First-principles data

The reaction Ga(CH3)3(g) + H* → Ga(CH3)2* + CH4(g) (exchange with a surface group; the two bonds swap partners) at a surface Si atom on H-terminated Si(110) (A_cell = 1.25 nm²) was studied in r²SCAN+rVV10, where its Ga-Si distance at the transition state (a bond that the reaction forms) equals 2.72 Å, its C-H distance at the transition state (a bond that the reaction forms) equals 1.57 Å, its Ga-C distance at the transition state (a bond that the reaction breaks) equals 2.16 Å, its Si-H distance at the transition state (a bond that the reaction breaks) equals 1.94 Å and its lower bound on the transition state's imaginary frequency equals 1231 cm-1.